First-principles data

gaseous [RhCl(CO)2]2 was studied in PBE0-D3(BJ), where its d(Rh-Cl), centre to ligand equals 2.375 Å, its d(Rh-C), centre to ligand equals 1.838 Å and its central atom–central atom distance equals 3.107 Å.